First-principles data

formula	space group	system	functional	remark	calculated VBM–CBM gap [eV]	observed
SnO$_2$ (stannic oxide)	P4$_2$/nmc, No. 137	-	HSE06	-	2.48	SnO2 (P42/mnm): band gap = 3.5 eV (approximate)
HfSr$_2$GeO$_6$	Fm-3m, No. 225	at 5 gigapascals	TPSS	-	4.95	-
GaCu$_2$N$_2$I	I-4m2, No. 119	-	r2SCAN	-	0.00	-
ordered W$_{0.5}$Mo$_{0.5}$Te$_2$	Pm, No. 6	biaxial ε$_∥$ = +3%, (001) plane	PBE+D3(BJ)	-	0.00	-
Rb$_2$SnI$_6$ (rubidium hexaiodostannate(IV))	Fm-3m, No. 225	(001) biaxial strain, ε$_∥$ = +2.4%, ε$_⊥$ = 0	PBE+D3(BJ)	-	0.25	-
Zn2SSe	F-43m	-	HSE06	-	2.56	-
LiBSiO$_4$	I-4, No. 82	-	PBE0@PBE	-	9.26	-
Ni$_2$PtGeSi$_2$	Pm, No. 6	-	AM05	-	0.00	-
ordered Mg$_{0.5}$Cd$_{0.25}$Zn$_{0.25}$O	Pm, No. 6	-	GW (G0W0 from PBE)	-	2.46	-
ordered Ga$_{0.5}$Al$_{0.5}$N	Cm, No. 8	biaxial ε$_∥$ = +1%, (001) plane	PBE	-	2.68	-
CaI2	-	sheet	HSE06@PBE	-	5.19	-
ordered TlGaSe$_{0.5}$Te$_{1.5}$	Fmm2, No. 42	uniaxial strain ε = -1.5% along [100]	HSE06@PBE	doubtful: the k-points may have missed a band edge, or a crossing of bands	0.58	-